Computed values

Within HSE, F on O's site next to Ga on Sn's site in rutile SnO2 in P42/mnm (charge +1, spin 1/2, about Cs symmetry, nucleus: Sn with 6 O at 2.02 to 2.21 Å, 2.21 Å from the atom with the most spin) (remark: the isotropic part lacks core polarization) is found to have an isotropic ¹¹⁹Sn hyperfine coupling a of 109 MHz and an axial ¹¹⁹Sn hyperfine coupling b (A∥ = a + 2b) of 6.11 MHz.